Calculated properties

| formula | system | method | lowest Wiberg bond order from Cu to ammonia | highest Wiberg bond order from Cu to ammonia |
|---|---|---|---|---|
| dication [Cu(NH₃)₅]²⁺ in water | square pyramidal, doublet | ωB97M-V/SMD//B3LYP-D4 with no outer waters | 0.09 | 0.23 |